Calculations on the N interstitial in monoclinic ZrO2 (charge +2, spin 1/2, about C1 symmetry, nucleus: Zr with 7 O at 2.04 to 2.46 Å, 3.3 Å from the atom with the most spin) with HSE06 yield an e²qQ/h (⁹¹Zr) of -40.9 MHz, a quadrupole asymmetry parameter of 0.81, an atomic spin population (Voronoi partitioning) of 0.007 electrons, a spin-up minus spin-down s occupation in the atom's PAW sphere of 0.001 electrons, a Np↑ − Np↓ in the atom's PAW sphere of 0.001 electrons and a d-projected spin magnetization within the atom's PAW sphere of 0.004 electrons. With r2SCAN+rVV10, we obtain for one He atom in borophosphosilicate glass (Si28B6P4O75, B:P:Si = 3:2:14) (at one cell's bottleneck, in a ring of 5 Si, 3 B, 1 P and 9 O atoms, centred 1.91 Å from the nearest atom of the undisturbed glass, closest contact He to B 2.22 Å, at the transition state) (remark: the glass is a bond-switching model) a helium partial charge from Bader analysis of -0.02 e, a Δr_max of the host atoms of 0.41 angstrom and a deformation energy of the glass of 0.12 eV. Calculations on a (201)-oriented RhSi surface in Pnma (outer planes as cut: RhSi/RhSi/Rh/Si at depths of 0.0/1.0/1.3/1.6 Å, axes: 5.6 × 3.1 × 6.4 Å) with optB88-vdW//rev-vdW-DF2 (remark: not checked against measurements) yield a γ_surf of 2.3 J m-2. With r2SCAN with semicore states, we obtain for a Ga atom (bonded to 4 O at 1.83 to 1.91 Å) in non-crystalline In–Ga–Zn oxide with [In]:[Ga]:[Zn] = 1:3:2 (sample 4, generated by quenching, no defect introduced) (remark: such values missed their lab check; a learned potential made the glass) a C_Q(⁷¹Ga) of -10.2 MHz. Calculations on a single vacancy neighboring substitutional Se in diamond cubic Si in Fd-3m (charge -1, spin 1/2, about Cs symmetry, nucleus: Se with 3 Si at 2.43 Å, part of the defect, 3.61 Å from the atom with the most spin) with PBEsol on HSE06 geometries (remark: not a gapped ground state in this method; sensitive to the k-mesh) yield an atomic spin population (Voronoi partitioning) of 0.013 electrons. Calculations on gaseous Si(NEt2) (name: (diethylamido)silicon) with ωB97X-D3(BJ) yield a Si–N interatomic distance of 1.705 angstrom. With PBEsol, we obtain for randomly located oxygen interstitial defects (O_i) in Rh in Fm-3m (12.0 defects per 100 lattice sites) a density of 11.8 g/cm^3 and a volumetric strain with respect to the ideal crystal with an equal number of sites (error bar of at least 0.5 percentage points) of 9.7 %. With r2SCAN+rVV10, we obtain for the reaction O-SiH(NMe2)2* + H2O + H2O → O-SiH(NMe2)(OH)* + HNMe2 + H2O (co-reactant's ligand exchange; following O-H* + SiH(NMe2)3 → O-SiH(NMe2)2* + HNMe2; the grafted Si is bonded to one O of the surface) on hydroxylated (101) surface of α-cristobalite SiO2, 4.9 OH nm⁻², all single silanols (cell cross-section 1.63 nm² parallel to the surface) (remark: not checked against measurements) an E_ads of both co-adsorbed molecules before reaction (negative if bound) of -1.37 eV, a reaction energy after desorption of the gaseous product, relative to the separated reactants of -0.17 eV, an E_rxn at the most stable site found (separated products vs. separated reactants) of -0.52 eV, a reaction energy ΔE, separated reactants → adsorbed products (before desorption) of -1.18 eV and an energy required to desorb both gaseous products of 1.01 eV. With transition-state theory on optB88-vdW//r2SCAN+rVV10, we obtain for the reaction [C5H7O2]* + Ru(PhEt)(Et-chd) → [C5H7O2]Ru(PhEt)* + Et-chd (Ru(PhEt)(Et-chd) = (1-ethyl-1,4-cyclohexadiene)(ethylbenzene)ruthenium) at a full inhibitor layer of acetylacetone (enol) (bound by Hacac + NH2* → C5H7O2* + NH3; 3.4 per nm²), less one molecule per cell, on a-Si3N4 surface bearing 4.3 NH2 groups and 4.3 NH groups per nm² (1.16 nm² slab cell, gas phase at 10 Pa) (remark: not checked against measurements; its edge-sharing tetrahedra may be unusually reactive; no saddle was found; one patch of a glass that a learned potential made; the products lie above the transition state; the slab has a lower form; with estimated vibrations) a log10 of the reaction probability per surface collision at 250 °C of -18.8. Calculations on the Au vacancy on Al-terminated fluorite AuAl2(111) (most stable termination, unreconstructed) with RPBE (remark: not checked against measurements; its lowest form is Al vacancy plus Al on Au's site; this ideal face wouldn't be stable in equilibrium) yield an effective formation energy with chemical potentials set by the stoichiometric bulk crystal at 300 °C of 0.84 eV. Calculations on an O atom (bonded to 2 In and 1 Ga; 2.67 Å from the defect) at interstitial H (charge +1; as a hydroxyl; nearest metals In at 2.7 Å, In at 2.8 Å, In at 2.8 Å, In at 3.0 Å and In at 3.0 Å) in amorphous indium-gallium oxide (3:1 In:Ga) with HSE06 on r2SCAN geometries (remark: such values missed their lab check; a learned potential made the glass; includes a lasting rearrangement of the glass) yield a ¹⁷O QCC (C_Q) of 5.08 MHz. Calculations on the Ruddlesden-Popper phase Sr3Ti2O7 with 1 Ba substituted for Sr in a cell of 2 formula units (stress-free, space group Cmmm, the ideal Ruddlesden-Popper cell's axes a ≤ b) with PBEsol on r2SCAN+rVV10 geometries (remark: not checked against measurements) yield a ⟨Z*aa⟩ of Ti of 7.07 e, a mean Born effective charge Z*bb of Ti of 7.07 e, a mean Z*cc(Ti) of 5.78 e, a ⟨Z*aa⟩ of O of -3.08 e, a mean Born effective charge Z*bb of O of -3.08 e and a mean Z*cc(O) of -2.82 e.